Calculated properties

We ran OFR2 on NbC [P-6m2] and found that its near-Fermi-level density of states (DOS, window half-width ≈ 0.2 eV) is 0.829 states/eV per atom and its average electron speed at the Fermi level is 3.614 10⁵ m/s.
When PbVO2 [R-3m] is calculated with HISS, the near-Fermi-level density of states (DOS, window half-width ≈ 0.2 eV) is 0.080 states/eV per atom, the spin polarisation of the electronic states near the Fermi level is 3.15 % and the largest atomic spin magnetic moment is 1.714 μ_B.
We ran LDA on Mg6LaTi [P4/mmm] (remark: not the ground state) and found that its near-Fermi-level density of states (DOS, window half-width ≈ 0.2 eV) is 0.701 states/eV per atom and its largest atomic spin magnetic moment is 0.000 μ_B.
When ZnPd2Zr3 [P4mm] is calculated with PBEsol, the near-Fermi-level density of states (DOS, window half-width ≈ 0.2 eV) is 0.817 states/eV per atom, the Voigt–Reuss–Hill shear modulus is 43.46 GPa, the E_VRH is 117.9 GPa, the elastic stiffness constant C11 is 170.8 GPa, the elastic stiffness constant C12 is 113.4 GPa and the elastic stiffness constant C13 is 122.9 GPa.
We ran optB86b-vdW on Mg2Hf4CN [P-3m1] (on the lattice of Mg2Ti4CN) and found that its near-Fermi-level density of states (DOS, window half-width ≈ 0.2 eV) is 0.713 states/eV per atom.
We ran r2SCAN on TiMoPd [P4/nmm] and found that its near-Fermi-level density of states (DOS, window half-width ≈ 0.2 eV) is 0.631 states/eV per atom.
When YZr2N3 [I4/mmm] (-1% biaxial strain in the (001) plane) is calculated with AM05, the near-Fermi-level density of states (DOS, window half-width ≈ 0.2 eV) is 0.258 states/eV per atom, the strain-induced change in total energy is 4.863 meV atom⁻¹ and the average in-plane stress (tensile positive) is -5.925 GPa.
When LaAl2Ge2 [P-3m1] is calculated with mTASK, the near-Fermi-level density of states (DOS, window half-width ≈ 0.2 eV) is 0.301 states/eV per atom.
We ran HSE06 on Hf2RhAu [P4/mmm] (on the lattice of Hf2RhZn) and found that its near-Fermi-level density of states (DOS, window half-width ≈ 0.2 eV) is 0.689 states/eV per atom and its average electron speed at the Fermi level is 5.747 10⁵ m/s.
We ran LDA on Cu2RhMg [I4/mmm] and found that its near-Fermi-level density of states (DOS, window half-width ≈ 0.2 eV) is 0.517 states/eV per atom and its average electron speed at the Fermi level is 4.520 10⁵ m/s.
When PtIrW2 [Pmmm] is calculated with OFR2, the near-Fermi-level density of states (DOS, window half-width ≈ 0.2 eV) is 0.561 states/eV per atom, the average electron speed at the Fermi level is 4.800 10⁵ m/s and the relative energy vs. the Pmm2 polymorph is 40.56 meV atom⁻¹.
We ran r²SCAN+D3(BJ) on Te2Se [Cmcm] and found that its near-Fermi-level density of states (DOS, window half-width ≈ 0.2 eV) is 0.630 states/eV per atom.
We ran PBEsol on V3AlO6 [R3] (remark: not the ground state) and found that its near-Fermi-level density of states (DOS, window half-width ≈ 0.2 eV) is 0.723 states/eV per atom, its spin polarisation of the electronic states near the Fermi level is 88.11 %, its Voigt–Reuss–Hill shear modulus is 56.88 GPa, its E_VRH is 114.4 GPa, its elastic stiffness constant C11 is 78.45 GPa and its elastic stiffness constant C12 is 8.85 GPa.
When SnGa [P-6m2] is calculated with PBEsol, the near-Fermi-level density of states (DOS, window half-width ≈ 0.2 eV) is 0.493 states/eV per atom, the intraband plasma frequency ω_p (isotropic average) is 10.72 eV, the unscreened plasma energy in the basal plane is 10.66 eV, the Drude plasma energy ħω_p along the c axis is 10.83 eV, the ρ_0λ averaged over transport directions is 6.105 10⁻¹⁶ Ω m² and the product of resistivity and electron mean free path in the ab plane is 6.222 10⁻¹⁶ Ω m².
When Al3Cu2Nb [P4/mmm] (using the NbPd2Al3 cell parameters) is calculated with r2SCAN, the near-Fermi-level density of states (DOS, window half-width ≈ 0.2 eV) is 0.374 states/eV per atom, the intraband plasma frequency ω_p (isotropic average) is 4.918 eV, the unscreened plasma energy in the basal plane is 5.041 eV, the Drude plasma energy ħω_p along the c axis is 4.662 eV, the ρ_0λ averaged over transport directions is 13.15 10⁻¹⁶ Ω m² and the product of resistivity and electron mean free path in the ab plane is 12.29 10⁻¹⁶ Ω m².
We ran MS-PBEl on Ti2ScMgN [P4/mmm] and found that its near-Fermi-level density of states (DOS, window half-width ≈ 0.2 eV) is 0.616 states/eV per atom.
When AgF2 [P2_1/c] ((001) biaxial strain, ε = -0.5%) is calculated with PBEsol, the near-Fermi-level density of states (DOS, window half-width ≈ 0.2 eV) is 0.441 states/eV per atom, the strain-induced change in total energy is 0.061 meV atom⁻¹ and the average in-plane stress (tensile positive) is -0.131 GPa.
We ran r²SCAN+SOC on RhIr5Si4 [C2/m] ((001) biaxial strain, ε = +1.2%) and found that its near-Fermi-level density of states (DOS, window half-width ≈ 0.2 eV) is 0.215 states/eV per atom.
We ran HSE06 on SnGaHf4N2 [P-6m2] and found that its near-Fermi-level density of states (DOS, window half-width ≈ 0.2 eV) is 0.334 states/eV per atom.
We ran r²SCAN+SOC on Y4MgAg [P4/mmm] and found that its near-Fermi-level density of states (DOS, window half-width ≈ 0.2 eV) is 1.592 states/eV per atom.
We ran optPBE-vdW on B2 AlRh ((111) biaxial strain, ε = +2%) and found that its near-Fermi-level density of states (DOS, window half-width ≈ 0.2 eV) is 0.370 states/eV per atom, its average electron speed at the Fermi level is 4.718 10⁵ m/s, its strain-induced change in total energy is 11.11 meV atom⁻¹ and its average in-plane stress (tensile positive) is 6.663 GPa.
We ran PBEsol on Al6CuRu [Fm-3m] (remark: doubtful) and found that its near-Fermi-level density of states (DOS, window half-width ≈ 0.2 eV) is 0.422 states/eV per atom.
We ran r²SCAN+rVV10 on CdPt3 [P4/mmm] (using the Pt3Au cell parameters) and found that its near-Fermi-level density of states (DOS, window half-width ≈ 0.2 eV) is 1.027 states/eV per atom and its average electron speed at the Fermi level is 3.841 10⁵ m/s.
When AgPdO2 [Pmmm] ((001) biaxial strain, ε = +1%) is calculated with rev-vdW-DF2, the near-Fermi-level density of states (DOS, window half-width ≈ 0.2 eV) is 0.425 states/eV per atom, the average electron speed at the Fermi level is 3.269 10⁵ m/s, the strain-induced change in total energy is 0.982 meV atom⁻¹ and the average in-plane stress (tensile positive) is 1.383 GPa.